Simulation summary

formula, space group, system, functional, remark, result
gas-phase dissociation InMe2(iPr) → InMe(iPr) + CH3, -, -, ωB97M-V//ωB97X-D3(BJ), not checked against measurements, D_0 2.70 eV
one Co atom on suspended single-layer 1H-WS2 with a pair of neighbouring V_S in the upper face, -, adsorbed from below, r2SCAN+rVV10, this method missed its lab check, "z − z_mid, with z_mid the mid-plane of the sheet -2.60 Å"
low-density amorphous InGaZnO4 (5.24 g/cm³), -, "O atom (bonded to 1 In and 2 Zn; 2.50 Å from the defect) at interstitial H (charge -1; as H on metal; nearest metals Zn at 1.7 Å, Zn at 1.8 Å, Zn at 2.9 Å, In at 3.0 Å and Ga at 3.6 Å)", r²SCAN, such values missed their lab check; a learned potential made the glass; usually not the lowest form at this charge; includes a lasting rearrangement of the glass, ¹⁷O NMR quadrupolar coupling parameter C_Q 4.95 MHz; asymmetry η_Q of the quadrupole coupling tensor 0.78
gas-phase reaction between MoCl4 and SiH2 yielding the insertion product Mo(SiH2Cl)Cl3, -, -, ωB97X-D3(BJ), -, R_Mo–Cl (reacting bond in reactant 1) 2.22 Å; Mayer bond index for the Mo-Cl bond that reacts in the first reactant 1.12; Hirshfeld atomic charge on molybdenum in reactant 1 0.61 e
germanium (Ge), "Fd-3m, cubic", "V substituting for Ge at an intrinsic stacking fault (ISF) on (111), charge state +1, relative to its bulk site", PBEsol on rescaled r2SCAN geometries (VASP), not checked against measurements; the charge may not stay on the guest, segregation energy in a hexagonally stacked layer 0.4 Å from the fault centre -0.029 eV; segregation energy in a hexagonally stacked layer 2.9 Å from the fault centre -0.012 eV; site energy at 3.7 Å from the fault center (cubic stacking) -0.037 eV
"TiN(111), with a full layer of NH in the places of the next N", -, "band of the N-H stretch of NH bonded to three Ti (12 modes per cell), computational cell 0.9 nm² in area", rev-vdW-DF2, such values missed their lab check in r2SCAN+rVV10; an idealized termination, intensity-weighted harmonic frequency ΣI_iω_i/ΣI_i 3375 1/cm
Ru(0001) (clean surface), -, "reaction Ru(tmm)(CO)3 → Ru(tmm)(CO)3* (between the inhibitors; Ru(tmm)(CO)3 = tricarbonyl(trimethylenemethane)ruthenium) at a full inhibitor layer of (dimethylamino)trimethylsilane (bound by SiMe3(NMe2) → SiC5H14N* + ½ H2; 1.9 per nm²), 1.57 nm² of surface per supercell", optB88-vdW//r2SCAN+rVV10, "not checked against measurements; the inhibitors move aside, over an unknown barrier", energy of the adsorbed products relative to the separated reactants -1.55 eV
flake-C10 adsorbed on Ir(111), -, flake-C10: two fused rings of six bare carbon atoms, rev-vdW-DF2, this method missed its lab check, formation energy relative to CH4(g) and H2(g) 17.59 eV